Simulation summary

1. YSiI [P-3m1]: r2SCAN rigidity modulus 9 GPa, Young's modulus E 23 GPa
2. BaTaO3 [Pm-3m]: PBEsol bulk modulus 196 GPa